DFT results

We ran r2SCAN meta-GGA on LaMnAl6 (space group P4/mmm) (spins alternating (110) planes) and found that its density of states within about 0.4 eV of the Fermi level is 0.457 states/eV per atom, its largest spin moment on one atom is 2.873 μB and its energy relative to the ferromagnetic start is 142.0 meV per Mn atom.